DFT results

[r2SCAN] barite-type barium chromate: onset of strong absorption (10 per μm) = 3.076 eV, reflectance at 589 nm = 16.33 %, refractive index at 589 nm = 2.357, extinction coefficient at 589 nm = 0.000, refractive index at 193 nm = 2.349 [experiment: refractive index = 1.96 (hashemite, at 589 nm, orthorhombic)]
[r2SCAN] BaAlInPo4 in I222: onset of strong absorption (10 per μm) = 1.982 eV, reflectance at 589 nm = 39.80 %, refractive index at 589 nm = 4.173, extinction coefficient at 589 nm = 0.985, refractive index at 193 nm = 1.249, extinction coefficient at 193 nm = 2.014
[HSE06] GePt2S4Se2 in P3m1, lattice fixed to that of SnPt2S4Se2: onset of strong absorption (10 per μm) = 1.796 eV, reflectance at 589 nm = 43.75 %, refractive index at 589 nm = 4.604, extinction coefficient at 589 nm = 1.157, refractive index at 193 nm = 2.245, extinction coefficient at 193 nm = 1.592
[revM06] Al3BNP3 in Cm: onset of strong absorption (10 per μm) = 4.345 eV, reflectance at 589 nm = 21.08 %, refractive index at 589 nm = 2.698, extinction coefficient at 589 nm = 0.000, refractive index at 193 nm = 3.745, extinction coefficient at 193 nm = 1.811
[PBEsol] Ga2AlN2P in Imm2, +1% biaxial strain in the (010) plane: onset of strong absorption (10 per μm) = 2.860 eV, reflectance at 589 nm = 26.15 %, refractive index at 589 nm = 3.081, extinction coefficient at 589 nm = 0.186, refractive index at 193 nm = 2.427, extinction coefficient at 193 nm = 2.252
[HSE06] CsCl-type strontium telluride in Pm-3m, under an applied pressure of 3 GPa: onset of strong absorption (10 per μm) = 2.484 eV, reflectance at 589 nm = 25.21 %, refractive index at 589 nm = 3.017, extinction coefficient at 589 nm = 0.037, refractive index at 193 nm = 1.646, extinction coefficient at 193 nm = 2.193 [experiment: SrTe (Fm-3m) at ambient pressure: refractive index = 2.408 (at 589 nm)]
[r²SCAN+D3(BJ)] SnCd2HgS4 in I-42m: onset of strong absorption (10 per μm) = 1.701 eV, reflectance at 589 nm = 17.72 %, refractive index at 589 nm = 1.961, extinction coefficient at 589 nm = 0.875, refractive index at 193 nm = 1.928, extinction coefficient at 193 nm = 1.721
[PBEsol] Ti4Rh4AsP3 in P-43m: onset of strong absorption (10 per μm) = 2.021 eV, reflectance at 589 nm = 55.19 %, refractive index at 589 nm = 6.643, extinction coefficient at 589 nm = 0.944, refractive index at 193 nm = 1.693, extinction coefficient at 193 nm = 2.360
[HSE06] ordered In0.6Al0.4Sb in R3m: onset of strong absorption (10 per μm) = 1.995 eV, reflectance at 589 nm = 40.87 %, refractive index at 589 nm = 4.426, extinction coefficient at 589 nm = 0.706, refractive index at 193 nm = 0.886, extinction coefficient at 193 nm = 2.309
[PBEsol] TaCrSr2O6 in P4/mcc (remark: not the ground state): onset of strong absorption (10 per μm) = 2.219 eV, reflectance at 589 nm = 25.11 %, refractive index at 589 nm = 2.990, extinction coefficient at 589 nm = 0.224, refractive index at 193 nm = 1.769, extinction coefficient at 193 nm = 1.231
[HSE06] CsICl6 in R-3, -4.5% biaxial (0001) strain at constant perpendicular cell length: onset of strong absorption (10 per μm) = 3.330 eV, reflectance at 589 nm = 14.58 %, refractive index at 589 nm = 2.235, extinction coefficient at 589 nm = 0.000, refractive index at 193 nm = 0.597, extinction coefficient at 193 nm = 1.813
[TASK] Mg2PbSnSe2Te2 in P3m1, -2% (0001) biaxial strain: onset of strong absorption (10 per μm) = 3.011 eV, reflectance at 589 nm = 22.38 %, refractive index at 589 nm = 2.796, extinction coefficient at 589 nm = 0.000, refractive index at 193 nm = 1.070, extinction coefficient at 193 nm = 1.667
[N12] BiMgCsCl6 in P312, under an applied pressure of 3 GPa: onset of strong absorption (10 per μm) = 4.258 eV, reflectance at 589 nm = 10.80 %, refractive index at 589 nm = 1.979, extinction coefficient at 589 nm = 0.000, refractive index at 193 nm = 1.192, extinction coefficient at 193 nm = 0.699
[PBEsol] LaBiIn2O6 in Pmn21, +1% biaxial strain in the (010) plane, other dimensions held: onset of strong absorption (10 per μm) = 3.217 eV, reflectance at 589 nm = 19.91 %, refractive index at 589 nm = 2.611, extinction coefficient at 589 nm = 0.000, refractive index at 193 nm = 1.979, extinction coefficient at 193 nm = 1.405
[PBEsol] LuAlO3 (LuAP) in R3m: onset of strong absorption (10 per μm) = 5.175 eV, reflectance at 589 nm = 14.03 %, refractive index at 589 nm = 2.198, extinction coefficient at 589 nm = 0.000, refractive index at 193 nm = 2.817, extinction coefficient at 193 nm = 1.119 [experiment: LuAlO3 (Pnma): refractive index = 1.94 (298 K, Ce-activated)]
[LDA] Tl4CdHgSe4 in P2/m: onset of strong absorption (10 per μm) = 1.304 eV, reflectance at 589 nm = 44.01 %, refractive index at 589 nm = 4.163, extinction coefficient at 589 nm = 1.757, refractive index at 193 nm = 0.976, extinction coefficient at 193 nm = 1.773
[HSE06] Al7N3Sb2As2 in P1, lattice fixed to that of Ga7N3Sb2As2: onset of strong absorption (10 per μm) = 2.207 eV, reflectance at 589 nm = 34.03 %, refractive index at 589 nm = 3.766, extinction coefficient at 589 nm = 0.348, refractive index at 193 nm = 1.814, extinction coefficient at 193 nm = 2.285
[rev-vdW-DF2] GaBi3S3Te3 in Pm: onset of strong absorption (10 per μm) = 1.410 eV, reflectance at 589 nm = 53.24 %, refractive index at 589 nm = 5.124, extinction coefficient at 589 nm = 2.515, refractive index at 193 nm = 1.136, extinction coefficient at 193 nm = 1.386
[r²SCAN+D3(BJ)] PtHf2S6 in R-3, under an applied pressure of 2 GPa: onset of strong absorption (10 per μm) = 1.784 eV, reflectance at 589 nm = 39.07 %, refractive index at 193 nm = 2.071, extinction coefficient at 193 nm = 1.448
[HSE06] BeNa2GeS4 in I-4, on the lattice of BeAg2GeS4: onset of strong absorption (10 per μm) = 4.748 eV, reflectance at 589 nm = 13.21 %, refractive index at 589 nm = 2.142, extinction coefficient at 589 nm = 0.000, refractive index at 193 nm = 2.656, extinction coefficient at 193 nm = 1.165
[rev-vdW-DF2] SeO2 (selenium(IV) oxide) in Pmc21, +0.75% (100) biaxial strain (remark: doubtful: it relaxed to a cell whose proportions differ from the given one's by over 8%): onset of strong absorption (10 per μm) = 3.813 eV, reflectance at 589 nm = 16.40 %, refractive index at 589 nm = 2.361, extinction coefficient at 589 nm = 0.000, refractive index at 193 nm = 1.754, extinction coefficient at 193 nm = 1.573 [experiment: unstrained SeO2 (P42/mbc): refractive index = 1.76 (at 589 nm)]
[HSE06] C40 molybdenum disilicide, -1.5% strain applied along the [11-20] axis: onset of strong absorption (10 per μm) = 1.727 eV, reflectance at 589 nm = 50.20 %, refractive index at 589 nm = 5.637, extinction coefficient at 589 nm = 1.108, refractive index at 193 nm = 3.208, extinction coefficient at 193 nm = 3.420 [experiment: unstrained MoSi2 (C11b, I4/mmm): refractive index = 3.684 (single crystal, at 400 nm, in the basal plane, ellipsometry)]
[HSE06] B6As5Sb in Pm: onset of strong absorption (10 per μm) = 3.763 eV, reflectance at 589 nm = 27.14 %, refractive index at 589 nm = 3.175, extinction coefficient at 589 nm = 0.002, refractive index at 193 nm = 3.587, extinction coefficient at 193 nm = 3.653
[HLE17] AlHf2NbO8 in I-4m2: onset of strong absorption (10 per μm) = 4.222 eV, reflectance at 589 nm = 13.20 %, refractive index at 589 nm = 2.142, extinction coefficient at 589 nm = 0.000, refractive index at 193 nm = 2.496, extinction coefficient at 193 nm = 1.080
[revTPSS] In4GaP3As2 in Imm2: onset of strong absorption (10 per μm) = 1.888 eV, reflectance at 589 nm = 39.64 %, refractive index at 589 nm = 4.245, extinction coefficient at 589 nm = 0.788, refractive index at 193 nm = 1.166, extinction coefficient at 193 nm = 2.498
[r²SCAN+D3(BJ)] CSe2 (carbon diselenide) in Cmce: onset of strong absorption (10 per μm) = 2.570 eV, reflectance at 589 nm = 24.36 %, refractive index at 589 nm = 2.949, extinction coefficient at 589 nm = 0.000, refractive index at 193 nm = 1.336, extinction coefficient at 193 nm = 0.507
[r2SCAN] NaF5 in I41/amd, under an applied pressure of 20 GPa: onset of strong absorption (10 per μm) = 1.185 eV, reflectance at 589 nm = 88.25 %, refractive index at 589 nm = 0.456, extinction coefficient at 589 nm = 3.659, refractive index at 193 nm = 0.491, extinction coefficient at 193 nm = 0.197
[PBEsol] ordered Ba0.25Sr0.75O2 in Pmm2, strained +1.12% in shear between [001] and [100]: onset of strong absorption (10 per μm) = 5.426 eV, reflectance at 589 nm = 8.641 %, refractive index at 589 nm = 1.833, extinction coefficient at 589 nm = 0.000, refractive index at 193 nm = 2.174, extinction coefficient at 193 nm = 0.316
[GW (G0W0 from PBEsol)] LaF3 (lanthanum trifluoride) in P63/mmc: onset of strong absorption (10 per μm) = 11.10 eV, reflectance at 589 nm = 5.078 %, refractive index at 589 nm = 1.582, extinction coefficient at 589 nm = 0.000, refractive index at 193 nm = 1.657, extinction coefficient at 193 nm = 0.000 [experiment: LaF3 (P-3c1): refractive index = 1.6 (approximate)]
[GW (G0W0 from r²SCAN)] YSeH in P-6m2: onset of strong absorption (10 per μm) = 4.072 eV, reflectance at 589 nm = 22.22 %, refractive index at 589 nm = 2.784, extinction coefficient at 589 nm = 0.000, refractive index at 193 nm = 2.785, extinction coefficient at 193 nm = 2.378
[HSE06] orthorhombic barium indate: onset of strong absorption (10 per μm) = 4.006 eV, reflectance at 589 nm = 11.54 %, refractive index at 589 nm = 2.029, extinction coefficient at 589 nm = 0.000, refractive index at 193 nm = 2.101, extinction coefficient at 193 nm = 0.446
[DD-r²SCANH] AlLuB2O6 in R-3, +2.4% (0001) biaxial strain: onset of strong absorption (10 per μm) = 9.607 eV, reflectance at 589 nm = 6.326 %, refractive index at 589 nm = 1.672, extinction coefficient at 589 nm = 0.000, refractive index at 193 nm = 1.788, extinction coefficient at 193 nm = 0.000